First-principles data

## α-cristobalite SiO2(101) with 4.9 Q³ silanols/nm², surface O atom (bonded to H and Si, and to Hf of the adsorbate; 0.2 Å below the adsorbate-free surface's top heavy atom) beside the adsorbed product of the step In-O-H* + HfCl4 → In-O-HfCl3* + HCl (earlier: InMe3 binds at O-H and loses Me as CH4, then H2O replaces the grafted group's Me with OH, releasing CH4 (twice)), coverage = 0.61/nm2
PBEsol ΔSCF on r2SCAN+rVV10 geometries results
remark: its lab check passed, but had no case like this; the product may have lower forms
core-level O 1s binding energy (from the vacuum level of the adsorbate-free surface, calibrated to one measured line): 539.44 eV
core-level O 1s binding-energy shift (relative to the substrate's own line): 1.50 eV